DFT results

c-BN, nitrogen-on-boron antisite defect (NB), charge +1, spin 1/2, about C3v symmetry, nucleus: B with 4 N at 1.55 to 1.57 Å, 2.8 Å from the atom with the most spin, mean of 3 alike by PBEsol on HSE06 geometries → isotropic ¹¹B hyperfine coupling a 0.40 MHz, axial ¹¹B hyperfine coupling b (A∥ = a + 2b) 0.74 MHz, quadrupole coupling eQVzz/h of ¹¹B -0.08 MHz, net spin on the atom (in its Voronoi cell) 0.000 electrons